Relaxed structures from a DFT study of these cases:
- a 2-atom Sb cluster on hydroxylated α-Al2O3(0001), with 15.3 bridging OH per nm²
- a single Sb adatom on hydroxylated α-Al2O3(0001), with 15.3 bridging OH per nm²
- a 3-atom Sb cluster on hydroxylated α-Al2O3(0001), with 15.3 bridging OH per nm²
- a 4-atom Sb cluster on hydroxylated α-Al2O3(0001), with 15.3 bridging OH per nm²
- a 5-atom Sb cluster on hydroxylated α-Al2O3(0001), with 15.3 bridging OH per nm²
- a 6-atom Sb cluster on hydroxylated α-Al2O3(0001), with 15.3 bridging OH per nm²

They can include metastable forms and reference structures, such as a clean host or a free molecule. Learned potentials proposed many of the starting structures, and made any amorphous part.

A slab (Al49H21O84Sb6), relaxed in r2SCAN+rVV10 with the first 35 atoms held:
160
Lattice="12.5758 0 0 -6.2879 10.891 0 0 0 26" pbc="T T F"
Al 0.001 0 2
Al 8.085 1.556 2
Al 3.594 3.112 2
Al -0.897 4.668 2
Al 7.187 6.224 2
Al 2.696 7.78 2
Al -1.796 9.336 2
O 11.002 0.59 2.137
O 1.299 1.069 2.137
O 3.871 1.453 2.137
O 6.511 2.146 2.137
O 9.383 2.625 2.137
O -0.621 3.009 2.137
O 2.019 3.702 2.137
O 4.892 4.181 2.137
O 7.464 4.565 2.137
O -2.472 5.258 2.137
O 0.401 5.737 2.137
O 2.972 6.121 2.137
O 5.612 6.814 2.137
O -4.091 7.293 2.137
O -1.519 7.677 2.137
O 1.121 8.369 2.137
O 3.994 8.848 2.137
O 6.565 9.233 2.137
O -3.37 9.925 2.137
O -0.498 10.404 2.137
O 2.074 10.788 2.137
Al 5.39 1.038 3.002
Al 0.899 2.594 3.002
Al 8.984 4.149 3.002
Al 4.492 5.705 3.002
Al 0.001 7.261 3.002
Al -4.49 8.817 3.002
Al 3.594 10.373 3.002
Al 2.695 0.519 3.28
Al 10.78 2.074 3.279
Al 6.289 3.63 3.279
Al 1.798 5.186 3.279
Al -2.694 6.743 3.278
Al 5.39 8.299 3.279
Al 0.899 9.854 3.279
O 4.275 0.065 4.281
O 6.788 0.559 4.278
O 9.597 0.933 4.279
O -0.216 1.621 4.28
O 2.297 2.115 4.278
O 5.106 2.488 4.278
O 7.869 3.177 4.28
O 10.381 3.672 4.278
O 0.615 4.044 4.278
O 3.377 4.733 4.279
O 5.89 5.227 4.276
O 8.701 5.601 4.279
O -1.114 6.288 4.281
O 1.399 6.783 4.278
O 4.208 7.156 4.278
O 6.97 7.846 4.279
O -3.092 8.339 4.279
O -0.284 8.711 4.279
O 2.479 9.401 4.28
O 4.992 9.895 4.278
O -4.776 10.267 4.28
Al -0.896 4.665 5.15
Al 7.186 6.222 5.146
Al 0 -0.001 5.154
Al 8.086 1.555 5.153
Al 3.595 3.11 5.153
Al 2.696 7.778 5.151
Al -1.796 9.334 5.153
Al 5.387 1.038 5.612
Al 0.898 2.592 5.611
Al 8.982 4.149 5.61
Al 4.488 5.705 5.611
Al -0.001 7.261 5.608
Al -4.495 8.82 5.61
Al 3.591 10.374 5.611
O 8.362 0.122 6.465
O 11.185 0.476 6.469
O 1.112 0.962 6.467
O 3.869 1.675 6.466
O 6.693 2.032 6.469
O 9.198 2.522 6.468
O -0.625 3.23 6.46
O 2.205 3.588 6.465
O 4.705 4.073 6.462
O 7.461 4.787 6.458
O -2.285 5.147 6.473
O 0.214 5.631 6.468
O 2.971 6.345 6.463
O 5.796 6.705 6.467
O 8.296 7.189 6.461
O -1.519 7.897 6.468
O 1.303 8.257 6.466
O 3.806 8.744 6.464
O 6.564 9.452 6.469
O -3.187 9.812 6.47
O -0.685 10.298 6.467
Al 2.696 0.517 7.394
Al 10.781 2.072 7.393
Al 6.285 3.627 7.39
Al 1.804 5.183 7.392
Al -2.699 6.745 7.381
Al 5.385 8.296 7.392
Al 0.901 9.854 7.389
Al 12.554 0.018 7.725
Al 8.063 1.575 7.724
Al 3.572 3.131 7.725
Al -0.91 4.677 7.716
Al 7.168 6.234 7.709
Al 2.671 7.799 7.72
Al -1.817 9.358 7.726
O 6.937 0.442 8.611
O 9.603 1.107 8.575
O -0.423 1.539 8.627
O 2.444 1.998 8.61
O 5.112 2.66 8.576
O 7.661 3.102 8.619
O -2.034 3.561 8.619
H 8.411 3.721 8.634
O 0.629 4.205 8.555
O 3.171 4.653 8.626
O 6.029 5.117 8.584
O 8.715 5.773 8.555
O -1.289 6.222 8.627
O 1.544 6.667 8.601
H -0.536 6.843 8.576
O 4.21 7.331 8.575
O 6.775 7.756 8.63
O -2.949 8.222 8.601
O -0.277 8.874 8.568
O 2.271 9.32 8.626
O 5.137 9.776 8.605
O -4.77 10.431 8.576
O -2.22 10.875 8.632
H 4.82 0.601 8.662
H 0.331 2.152 8.655
H 3.924 5.268 8.662
H 7.526 8.378 8.653
H 3.024 9.935 8.653
H 7.328 0.159 9.441
H 2.83 1.728 9.447
H -1.625 3.284 9.447
H 1.907 6.391 9.447
H 9.771 1.374 9.48
H 5.266 2.929 9.483
H 0.804 4.373 9.483
H 6.335 4.872 9.462
H 8.849 6.028 9.472
H 4.327 7.619 9.483
H -2.602 7.962 9.459
H -0.104 9.119 9.477
H 5.485 9.521 9.464
H -4.614 10.707 9.479
Sb -0.711 6.364 11.437
Sb 6.335 7.227 11.615
Sb 8.733 4.238 11.706
Sb -3.447 6.79 12.459
Sb -1.004 3.979 12.557
Sb 5.969 4.79 12.626

A slab (Al49H21O84Sb6), relaxed in r2SCAN+rVV10 with the first 35 atoms held:
160
Lattice="12.5758 0 0 -6.2879 10.891 0 0 0 26" pbc="T T F"
Al 0.001 0 2
Al 8.085 1.556 2
Al 3.594 3.112 2
Al -0.897 4.668 2
Al 7.187 6.224 2
Al 2.696 7.78 2
Al -1.796 9.336 2
O 11.002 0.59 2.137
O 1.299 1.069 2.137
O 3.871 1.453 2.137
O 6.511 2.146 2.137
O 9.383 2.625 2.137
O -0.621 3.009 2.137
O 2.019 3.702 2.137
O 4.892 4.181 2.137
O 7.464 4.565 2.137
O -2.472 5.258 2.137
O 0.401 5.737 2.137
O 2.972 6.121 2.137
O 5.612 6.814 2.137
O -4.091 7.293 2.137
O -1.519 7.677 2.137
O 1.121 8.369 2.137
O 3.994 8.848 2.137
O 6.565 9.233 2.137
O -3.37 9.925 2.137
O -0.498 10.404 2.137
O 2.074 10.788 2.137
Al 5.39 1.038 3.002
Al 0.899 2.594 3.002
Al 8.984 4.149 3.002
Al 4.492 5.705 3.002
Al 0.001 7.261 3.002
Al -4.49 8.817 3.002
Al 3.594 10.373 3.002
Al 2.695 0.519 3.279
Al 10.78 2.075 3.279
Al 6.289 3.631 3.278
Al 1.797 5.187 3.278
Al -2.694 6.743 3.278
Al 5.391 8.299 3.278
Al 0.899 9.854 3.278
O 4.275 0.066 4.281
O 6.789 0.56 4.278
O 9.597 0.933 4.279
O -0.216 1.621 4.28
O 2.298 2.116 4.278
O 5.106 2.489 4.28
O 7.869 3.176 4.281
O 10.382 3.671 4.278
O 0.615 4.044 4.278
O 3.378 4.731 4.28
O 5.891 5.226 4.277
O 8.699 5.6 4.278
O -1.115 6.289 4.279
O 1.399 6.784 4.277
O 4.208 7.156 4.278
O 6.971 7.844 4.279
O -3.092 8.34 4.278
O -0.285 8.713 4.278
O 2.479 9.401 4.279
O 4.993 9.895 4.277
O -4.775 10.268 4.278
Al 2.696 7.778 5.149
Al 8.086 1.554 5.154
Al 3.595 3.11 5.154
Al -0.897 4.667 5.152
Al 7.188 6.222 5.152
Al -1.795 9.334 5.153
Al -6.286 10.89 5.153
Al 5.387 1.038 5.61
Al 0.895 2.594 5.61
Al 8.981 4.149 5.61
Al 4.49 5.706 5.608
Al -0.003 7.263 5.609
Al -4.493 8.817 5.609
Al 3.591 10.373 5.609
O 8.364 0.118 6.471
O 11.185 0.477 6.468
O 1.111 0.967 6.469
O 3.873 1.679 6.469
O 6.694 2.032 6.471
O 9.194 2.521 6.47
O -0.623 3.231 6.464
O 2.204 3.588 6.471
O 4.704 4.079 6.47
O 7.464 4.788 6.465
O -2.29 5.143 6.471
O 0.208 5.631 6.461
O 2.97 6.342 6.458
O 5.798 6.698 6.466
O 8.299 7.189 6.467
O -1.52 7.901 6.465
O 1.305 8.261 6.467
O 3.805 8.744 6.465
O 6.566 9.457 6.464
O -3.188 9.812 6.47
O -0.687 10.301 6.469
Al 2.695 0.519 7.389
Al 10.781 2.072 7.388
Al 6.291 3.629 7.387
Al 1.793 5.185 7.383
Al -2.693 6.741 7.389
Al 5.393 8.296 7.384
Al 0.897 9.851 7.391
Al 12.553 0.019 7.723
Al 8.064 1.574 7.725
Al 3.572 3.134 7.726
Al -0.921 4.686 7.723
Al 7.166 6.245 7.721
Al 2.677 7.797 7.715
Al -1.822 9.356 7.723
O 4.218 7.312 8.549
O 6.939 0.44 8.613
O 9.604 1.098 8.573
O -0.423 1.54 8.63
O 2.448 2.002 8.616
O 5.114 2.656 8.57
O 7.663 3.097 8.63
O -2.044 3.552 8.613
O 0.623 4.212 8.563
O 3.171 4.661 8.635
O 6.044 5.109 8.614
H 3.918 5.285 8.637
O 8.706 5.767 8.57
O -1.319 6.21 8.628
O 1.529 6.673 8.569
H -0.563 6.822 8.644
O 6.761 7.764 8.628
O -2.942 8.221 8.613
O -0.28 8.884 8.57
O 2.277 9.313 8.644
O 5.135 9.775 8.598
O -4.769 10.435 8.568
O -2.221 10.878 8.63
H 4.822 0.6 8.651
H 0.33 2.155 8.653
H 8.417 3.711 8.654
H 7.512 8.381 8.657
H 3.032 9.928 8.655
H 7.333 0.158 9.443
H 2.85 1.708 9.437
H -1.64 3.269 9.437
H 6.462 4.822 9.431
H 1.836 6.417 9.444
H -2.536 7.935 9.436
H 5.503 9.496 9.441
H 9.77 1.375 9.475
H 5.289 2.92 9.474
H 0.787 4.455 9.477
H 8.865 6.038 9.475
H 4.408 7.534 9.464
H -0.137 9.148 9.48
H -4.613 10.697 9.476
Sb 2.18 5.193 11.944
Sb 4.944 6.052 11.948
Sb 1.371 7.942 11.896
Sb 4.13 8.798 11.997
Sb 1.709 6.594 14.398
Sb 4.495 7.371 14.447

A slab (Al49H21O84Sb6), relaxed in r2SCAN+rVV10 with the first 35 atoms held:
160
Lattice="12.5758 0 0 -6.2879 10.891 0 0 0 26" pbc="T T F"
Al 0.001 0 2
Al 8.085 1.556 2
Al 3.594 3.112 2
Al -0.897 4.668 2
Al 7.187 6.224 2
Al 2.696 7.78 2
Al -1.796 9.336 2
O 11.002 0.59 2.137
O 1.299 1.069 2.137
O 3.871 1.453 2.137
O 6.511 2.146 2.137
O 9.383 2.625 2.137
O -0.621 3.009 2.137
O 2.019 3.702 2.137
O 4.892 4.181 2.137
O 7.464 4.565 2.137
O -2.472 5.258 2.137
O 0.401 5.737 2.137
O 2.972 6.121 2.137
O 5.612 6.814 2.137
O -4.091 7.293 2.137
O -1.519 7.677 2.137
O 1.121 8.369 2.137
O 3.994 8.848 2.137
O 6.565 9.233 2.137
O -3.37 9.925 2.137
O -0.498 10.404 2.137
O 2.074 10.788 2.137
Al 5.39 1.038 3.002
Al 0.899 2.594 3.002
Al 8.984 4.149 3.002
Al 4.492 5.705 3.002
Al 0.001 7.261 3.002
Al -4.49 8.817 3.002
Al 3.594 10.373 3.002
Al 2.696 0.519 3.281
Al 10.779 2.074 3.28
Al 6.289 3.631 3.281
Al 1.798 5.187 3.28
Al -2.695 6.743 3.28
Al 5.39 8.298 3.281
Al 0.899 9.854 3.281
O 4.276 0.066 4.28
O 6.788 0.559 4.277
O 9.598 0.933 4.279
O -0.215 1.622 4.28
O 2.297 2.115 4.279
O 5.106 2.489 4.279
O 7.869 3.178 4.28
O 10.382 3.672 4.279
O 0.615 4.045 4.279
O 3.377 4.732 4.281
O 5.891 5.226 4.278
O 8.7 5.6 4.28
O -1.114 6.289 4.28
O 1.398 6.782 4.279
O 4.207 7.156 4.279
O 6.97 7.845 4.279
O -3.092 8.338 4.278
O -0.284 8.711 4.28
O 2.479 9.4 4.28
O 4.991 9.895 4.278
O -4.775 10.269 4.278
Al -0.897 4.667 5.146
Al -6.287 10.889 5.147
Al 8.084 1.554 5.152
Al 3.596 3.11 5.153
Al 7.186 6.223 5.152
Al 2.696 7.778 5.152
Al -1.796 9.335 5.153
Al 5.387 1.037 5.613
Al 0.9 2.593 5.609
Al 8.979 4.152 5.612
Al 4.489 5.705 5.612
Al -0.002 7.264 5.61
Al -4.492 8.818 5.611
Al 3.589 10.374 5.613
O 8.357 0.12 6.46
O 11.19 0.48 6.47
O 1.111 0.965 6.47
O 3.868 1.677 6.465
O 6.693 2.033 6.468
O 9.194 2.519 6.461
O -0.621 3.228 6.461
O 2.204 3.589 6.469
O 4.705 4.075 6.467
O 7.463 4.789 6.466
O -2.285 5.152 6.471
O 0.215 5.632 6.469
O 2.971 6.344 6.464
O 5.795 6.7 6.467
O 8.295 7.186 6.46
O -1.523 7.895 6.468
O 1.305 8.256 6.467
O 3.808 8.744 6.466
O 6.561 9.454 6.459
O -3.184 9.816 6.461
O -0.683 10.297 6.467
Al 2.7 0.516 7.392
Al 10.769 2.075 7.381
Al 6.288 3.628 7.39
Al 1.805 5.184 7.39
Al -2.707 6.746 7.39
Al 5.389 8.293 7.388
Al 0.901 9.852 7.393
Al 12.561 0.007 7.712
Al 8.061 1.571 7.725
Al 3.573 3.13 7.727
Al -0.909 4.681 7.709
Al 7.163 6.242 7.724
Al 2.674 7.799 7.724
Al -1.816 9.357 7.725
O 6.94 0.442 8.613
O 9.611 1.105 8.551
O -0.406 1.544 8.635
O 2.442 1.999 8.611
H 0.347 2.165 8.635
O 5.113 2.655 8.571
O 7.662 3.099 8.619
O -2.044 3.563 8.576
H 8.413 3.716 8.638
O 0.625 4.204 8.563
O 3.171 4.652 8.629
O 6.04 5.111 8.611
O 8.709 5.782 8.581
O -1.289 6.222 8.631
O 1.545 6.665 8.606
H -0.543 6.852 8.58
O 4.213 7.325 8.57
O 6.761 7.766 8.621
O -2.964 8.232 8.579
H 7.515 8.381 8.641
O -0.275 8.873 8.562
O 2.271 9.318 8.626
O 5.145 9.783 8.611
O -4.766 10.433 8.561
O -2.22 10.875 8.63
H 4.822 0.597 8.662
H 3.924 5.267 8.658
H 3.023 9.931 8.661
H 2.819 1.713 9.447
H -1.721 3.315 9.447
H 6.426 4.84 9.448
H 1.921 6.392 9.447
H 5.531 9.486 9.44
H 7.313 0.163 9.454
H 9.773 1.243 9.488
H 5.279 2.908 9.478
H 0.788 4.442 9.477
H 8.834 6.069 9.491
H 4.376 7.579 9.479
H -2.731 8.026 9.489
H -0.105 9.081 9.481
H -4.601 10.641 9.482
Sb -0.404 1.082 11.445
Sb -1.047 6.611 11.405
Sb 9.259 3.569 11.723
Sb -0.727 3.854 12.388
Sb 9.78 0.754 12.549
Sb -3.425 6.42 12.57

A slab (Al49H21O84Sb6), relaxed in r2SCAN+rVV10 with the first 35 atoms held:
160
Lattice="12.5758 0 0 -6.2879 10.891 0 0 0 26" pbc="T T F"
Al 0.001 0 2
Al 8.085 1.556 2
Al 3.594 3.112 2
Al -0.897 4.668 2
Al 7.187 6.224 2
Al 2.696 7.78 2
Al -1.796 9.336 2
O 11.002 0.59 2.137
O 1.299 1.069 2.137
O 3.871 1.453 2.137
O 6.511 2.146 2.137
O 9.383 2.625 2.137
O -0.621 3.009 2.137
O 2.019 3.702 2.137
O 4.892 4.181 2.137
O 7.464 4.565 2.137
O -2.472 5.258 2.137
O 0.401 5.737 2.137
O 2.972 6.121 2.137
O 5.612 6.814 2.137
O -4.091 7.293 2.137
O -1.519 7.677 2.137
O 1.121 8.369 2.137
O 3.994 8.848 2.137
O 6.565 9.233 2.137
O -3.37 9.925 2.137
O -0.498 10.404 2.137
O 2.074 10.788 2.137
Al 5.39 1.038 3.002
Al 0.899 2.594 3.002
Al 8.984 4.149 3.002
Al 4.492 5.705 3.002
Al 0.001 7.261 3.002
Al -4.49 8.817 3.002
Al 3.594 10.373 3.002
Al 2.695 0.519 3.282
Al 10.78 2.074 3.283
Al 6.29 3.631 3.282
Al 1.798 5.187 3.281
Al -2.695 6.743 3.281
Al 5.39 8.299 3.282
Al 0.899 9.855 3.282
O 4.276 0.067 4.28
O 6.789 0.559 4.279
O 9.598 0.933 4.28
O -0.216 1.622 4.282
O 2.297 2.116 4.279
O 5.108 2.489 4.279
O 7.87 3.177 4.281
O 10.382 3.672 4.281
O 0.616 4.045 4.281
O 3.377 4.731 4.279
O 5.891 5.226 4.277
O 8.701 5.6 4.281
O -1.116 6.289 4.281
O 1.397 6.782 4.278
O 4.207 7.156 4.276
O 6.97 7.846 4.279
O -3.092 8.338 4.278
O -0.286 8.711 4.28
O 2.478 9.401 4.28
O 4.992 9.894 4.279
O -4.776 10.269 4.279
Al 3.597 3.109 5.148
Al -0.897 4.668 5.147
Al 7.188 6.223 5.149
Al 2.695 7.778 5.148
Al 8.087 1.554 5.154
Al -1.798 9.336 5.151
Al -6.288 10.889 5.155
Al 5.39 1.036 5.613
Al 0.897 2.591 5.612
Al 8.98 4.151 5.616
Al 4.492 5.705 5.607
Al -0.006 7.266 5.611
Al -4.495 8.819 5.613
Al 3.59 10.372 5.615
O 8.36 0.121 6.465
O 11.186 0.477 6.47
O 1.113 0.965 6.471
O 3.867 1.676 6.462
O 6.697 2.033 6.468
O 9.199 2.521 6.469
O -0.623 3.232 6.464
O 2.206 3.59 6.472
O 4.706 4.075 6.468
O 7.46 4.788 6.462
O -2.288 5.149 6.484
O 0.206 5.631 6.463
O 2.968 6.338 6.452
O 5.797 6.702 6.46
O 8.296 7.187 6.461
O -1.524 7.893 6.472
O 1.304 8.259 6.464
O 3.807 8.738 6.463
O 6.562 9.457 6.465
O -3.185 9.816 6.462
O -0.684 10.296 6.465
Al 2.695 0.517 7.392
Al 10.78 2.069 7.391
Al 6.295 3.627 7.392
Al 1.793 5.187 7.367
Al -2.709 6.747 7.396
Al 5.391 8.296 7.393
Al 0.9 9.851 7.394
Al 12.552 0.016 7.732
Al 8.064 1.575 7.728
Al 3.583 3.121 7.717
Al -0.911 4.674 7.715
Al 7.159 6.243 7.716
Al 2.678 7.799 7.718
Al -1.82 9.356 7.721
O 4.216 7.313 8.548
O 6.935 0.442 8.608
O 9.605 1.105 8.572
O -0.423 1.542 8.63
O 2.455 2.01 8.619
O 5.12 2.651 8.562
O 7.661 3.096 8.629
O -2.033 3.559 8.621
O 0.636 4.212 8.561
O 3.203 4.673 8.621
O 6.033 5.113 8.601
H 3.952 5.3 8.577
O 8.7 5.773 8.567
O 1.534 6.661 8.562
H -0.55 6.843 8.649
O 6.761 7.762 8.621
O -2.956 8.229 8.591
H 7.512 8.379 8.648
O -0.282 8.877 8.571
O 2.274 9.317 8.622
O 5.133 9.776 8.605
O -4.767 10.44 8.569
O -2.221 10.876 8.625
H 4.822 0.597 8.653
H 0.335 2.15 8.656
H 8.41 3.714 8.667
O -1.294 6.209 8.654
H 3.032 9.925 8.655
H 2.845 1.714 9.446
H -1.638 3.254 9.441
H 1.839 6.398 9.436
H 7.299 0.164 9.452
H 9.768 1.35 9.483
H 5.295 2.86 9.481
H 0.788 4.464 9.474
H 6.383 4.852 9.456
H 8.798 6.033 9.486
H 4.407 7.426 9.482
H -2.667 8.048 9.492
H -0.164 9.13 9.489
H 5.471 9.486 9.455
H -4.594 10.66 9.484
Sb -1.781 5.939 11.375
Sb 3.587 4.542 11.457
Sb 1.53 7.779 11.756
Sb 0.884 5.245 12.393
Sb 4.231 6.852 12.597
Sb -1.286 8.249 12.591

A slab (Al49H21O84Sb6), relaxed in r2SCAN+rVV10 with the first 35 atoms held:
160
Lattice="12.5758 0 0 -6.2879 10.891 0 0 0 26" pbc="T T F"
Al 0.001 0 2
Al 8.085 1.556 2
Al 3.594 3.112 2
Al -0.897 4.668 2
Al 7.187 6.224 2
Al 2.696 7.78 2
Al -1.796 9.336 2
O 11.002 0.59 2.137
O 1.299 1.069 2.137
O 3.871 1.453 2.137
O 6.511 2.146 2.137
O 9.383 2.625 2.137
O -0.621 3.009 2.137
O 2.019 3.702 2.137
O 4.892 4.181 2.137
O 7.464 4.565 2.137
O -2.472 5.258 2.137
O 0.401 5.737 2.137
O 2.972 6.121 2.137
O 5.612 6.814 2.137
O -4.091 7.293 2.137
O -1.519 7.677 2.137
O 1.121 8.369 2.137
O 3.994 8.848 2.137
O 6.565 9.233 2.137
O -3.37 9.925 2.137
O -0.498 10.404 2.137
O 2.074 10.788 2.137
Al 5.39 1.038 3.002
Al 0.899 2.594 3.002
Al 8.984 4.149 3.002
Al 4.492 5.705 3.002
Al 0.001 7.261 3.002
Al -4.49 8.817 3.002
Al 3.594 10.373 3.002
Al 2.695 0.519 3.279
Al 10.78 2.075 3.279
Al 6.289 3.631 3.279
Al 1.797 5.187 3.28
Al -2.694 6.743 3.279
Al 5.39 8.298 3.279
Al 0.899 9.854 3.279
O 4.275 0.066 4.279
O 6.788 0.561 4.277
O 9.598 0.932 4.277
O -0.215 1.621 4.279
O 2.298 2.116 4.278
O 5.106 2.489 4.279
O 7.868 3.177 4.279
O 10.382 3.671 4.277
O 0.615 4.045 4.279
O 3.377 4.734 4.281
O 5.89 5.227 4.278
O 8.699 5.6 4.279
O -1.114 6.288 4.28
O 1.399 6.783 4.279
O 4.208 7.156 4.28
O 6.97 7.844 4.281
O -3.093 8.339 4.277
O -0.283 8.712 4.279
O 2.48 9.399 4.28
O 4.992 9.894 4.278
O -4.775 10.268 4.278
Al 8.086 1.554 5.148
Al 3.594 3.111 5.151
Al -0.897 4.667 5.153
Al 7.188 6.221 5.153
Al 2.696 7.778 5.152
Al -1.796 9.334 5.151
Al -6.286 10.89 5.151
Al 5.386 1.039 5.61
Al 0.896 2.594 5.61
Al 8.981 4.151 5.61
Al 4.489 5.706 5.611
Al -0.003 7.261 5.611
Al -4.494 8.816 5.611
Al 3.592 10.373 5.609
O 8.358 0.117 6.455
O 11.189 0.477 6.462
O 1.113 0.965 6.466
O 3.87 1.678 6.466
O 6.693 2.035 6.47
O 9.194 2.52 6.461
O -0.622 3.233 6.463
O 2.202 3.59 6.469
O 4.705 4.077 6.467
O 7.462 4.786 6.467
O -2.288 5.145 6.467
O 0.214 5.632 6.468
O 2.971 6.345 6.466
O 5.796 6.699 6.47
O 8.298 7.186 6.467
O -1.522 7.899 6.462
O 1.306 8.256 6.47
O 3.806 8.744 6.469
O 6.564 9.455 6.464
O -3.188 9.812 6.468
O -0.687 10.299 6.461
Al 2.696 0.517 7.39
Al 10.782 2.073 7.384
Al 6.288 3.629 7.389
Al 1.796 5.185 7.391
Al -2.693 6.74 7.39
Al 5.393 8.296 7.389
Al 0.895 9.851 7.381
Al 12.555 0.021 7.721
Al 8.067 1.573 7.714
Al 3.568 3.131 7.72
Al -0.921 4.686 7.724
Al 7.166 6.243 7.724
Al 2.674 7.797 7.724
Al -1.82 9.354 7.72
O 9.611 1.091 8.54
O 6.942 0.443 8.596
O -0.425 1.541 8.627
O 2.449 1.997 8.613
O 5.109 2.662 8.579
O 7.668 3.091 8.636
O 10.523 3.553 8.601
H 8.425 3.703 8.649
O 0.62 4.211 8.57
O 3.17 4.653 8.63
O 6.046 5.107 8.617
O 8.706 5.766 8.57
O -1.322 6.208 8.63
O 1.549 6.669 8.614
O 4.216 7.321 8.571
O 6.763 7.764 8.63
O -2.943 8.221 8.61
O -0.277 8.883 8.562
O 2.278 9.324 8.634
O 5.142 9.777 8.61
H 3.032 9.941 8.631
O -4.77 10.435 8.571
O -2.219 10.875 8.627
H 4.822 0.598 8.654
H 0.326 2.158 8.657
H 3.921 5.27 8.65
H -0.569 6.823 8.657
H 7.516 8.379 8.655
H 7.329 0.138 9.423
H 2.852 1.714 9.438
H -1.695 3.27 9.446
H 6.459 4.825 9.437
H 1.94 6.381 9.443
H -2.547 7.942 9.439
H 5.543 9.501 9.439
H 9.783 1.308 9.46
H 5.232 2.982 9.473
H 0.78 4.47 9.477
H 8.878 6.022 9.476
H 4.392 7.58 9.475
H -0.134 9.152 9.473
H -4.611 10.705 9.475
Sb 6.059 0.941 11.891
Sb 8.594 2.357 11.879
Sb 3.687 10.734 11.941
Sb 1.161 9.327 11.976
Sb 9.277 1.143 14.388
Sb 0.445 10.661 14.41

A slab (Al49H21O84Sb6), relaxed in r2SCAN+rVV10 with the first 35 atoms held:
160
Lattice="12.5758 0 0 -6.2879 10.891 0 0 0 26" pbc="T T F"
Al 0.001 0 2
Al 8.085 1.556 2
Al 3.594 3.112 2
Al -0.897 4.668 2
Al 7.187 6.224 2
Al 2.696 7.78 2
Al -1.796 9.336 2
O 11.002 0.59 2.137
O 1.299 1.069 2.137
O 3.871 1.453 2.137
O 6.511 2.146 2.137
O 9.383 2.625 2.137
O -0.621 3.009 2.137
O 2.019 3.702 2.137
O 4.892 4.181 2.137
O 7.464 4.565 2.137
O -2.472 5.258 2.137
O 0.401 5.737 2.137
O 2.972 6.121 2.137
O 5.612 6.814 2.137
O -4.091 7.293 2.137
O -1.519 7.677 2.137
O 1.121 8.369 2.137
O 3.994 8.848 2.137
O 6.565 9.233 2.137
O -3.37 9.925 2.137
O -0.498 10.404 2.137
O 2.074 10.788 2.137
Al 5.39 1.038 3.002
Al 0.899 2.594 3.002
Al 8.984 4.149 3.002
Al 4.492 5.705 3.002
Al 0.001 7.261 3.002
Al -4.49 8.817 3.002
Al 3.594 10.373 3.002
Al 2.695 0.519 3.279
Al 10.78 2.075 3.279
Al 6.289 3.631 3.279
Al 1.797 5.187 3.279
Al -2.694 6.743 3.279
Al 5.391 8.299 3.279
Al 0.899 9.854 3.279
O 4.275 0.066 4.281
O 6.789 0.56 4.279
O 9.597 0.932 4.279
O -0.216 1.621 4.28
O 2.297 2.115 4.278
O 5.106 2.489 4.28
O 7.869 3.177 4.281
O 10.381 3.671 4.278
O 0.615 4.044 4.279
O 3.378 4.732 4.28
O 5.89 5.226 4.277
O 8.699 5.6 4.279
O -1.115 6.289 4.279
O 1.398 6.784 4.277
O 4.208 7.156 4.277
O 6.971 7.845 4.279
O -3.092 8.339 4.278
O -0.284 8.712 4.279
O 2.478 9.401 4.279
O 4.992 9.895 4.278
O -4.775 10.268 4.278
Al 2.696 7.778 5.148
Al 0.001 -0.001 5.152
Al 8.086 1.555 5.153
Al 3.595 3.11 5.153
Al -0.897 4.666 5.151
Al 7.188 6.222 5.151
Al -1.796 9.334 5.151
Al 5.388 1.038 5.611
Al 0.895 2.594 5.611
Al 8.981 4.15 5.611
Al 4.49 5.706 5.609
Al -0.003 7.262 5.61
Al -4.494 8.817 5.61
Al 3.591 10.374 5.61
O 8.361 0.118 6.468
O 11.186 0.478 6.467
O 1.112 0.965 6.467
O 3.869 1.677 6.466
O 6.694 2.032 6.471
O 9.196 2.519 6.467
O -0.624 3.232 6.462
O 2.204 3.589 6.47
O 4.704 4.077 6.47
O 7.463 4.788 6.464
O -2.29 5.145 6.469
O 0.21 5.631 6.461
O 2.968 6.341 6.456
O 5.8 6.7 6.462
O 8.3 7.189 6.467
O -1.52 7.901 6.465
O 1.303 8.259 6.47
O 3.804 8.743 6.462
O 6.564 9.456 6.463
O -3.187 9.813 6.468
O -0.685 10.301 6.467
Al 2.694 0.518 7.39
Al 10.781 2.072 7.389
Al 6.291 3.629 7.389
Al 1.793 5.184 7.382
Al -2.694 6.741 7.391
Al 5.392 8.296 7.384
Al 0.898 9.852 7.39
Al 12.553 0.018 7.724
Al 8.065 1.576 7.724
Al 3.572 3.131 7.724
Al -0.922 4.686 7.721
Al 7.166 6.245 7.721
Al 2.677 7.796 7.715
Al -1.822 9.355 7.72
O 4.221 7.312 8.54
O 6.943 0.44 8.616
O 9.604 1.098 8.572
O -0.423 1.54 8.63
O 2.447 2.001 8.614
O 5.114 2.655 8.571
O 7.662 3.097 8.63
O -2.044 3.553 8.611
O 0.621 4.213 8.562
O 3.175 4.658 8.634
O 6.042 5.11 8.611
H 3.926 5.277 8.632
O 8.704 5.768 8.571
O -1.32 6.207 8.629
O 1.546 6.668 8.59
O 6.76 7.764 8.628
O -2.94 8.221 8.614
O -0.28 8.886 8.575
O 2.279 9.314 8.64
O 5.132 9.777 8.598
H 3.036 9.927 8.649
O -4.769 10.434 8.569
O -2.22 10.877 8.629
H 4.82 0.602 8.65
H 0.33 2.155 8.655
H 8.415 3.712 8.655
H -0.566 6.821 8.654
H 7.51 8.382 8.657
H 7.353 0.158 9.438
H 2.841 1.711 9.441
H -1.645 3.272 9.438
H 6.444 4.832 9.438
H 1.913 6.372 9.429
H -2.535 7.937 9.438
H 5.483 9.498 9.448
H 9.774 1.363 9.476
H 5.29 2.915 9.475
H 0.77 4.473 9.474
H 8.862 6.04 9.475
H 4.402 7.525 9.459
H -0.157 9.192 9.475
H -4.608 10.689 9.476
Sb 4.647 6.061 11.943
Sb 0.822 7.423 11.902
Sb 3.441 8.664 11.892
Sb 2.031 4.828 11.993
Sb 1.413 6.216 14.424
Sb 4.05 7.403 14.395
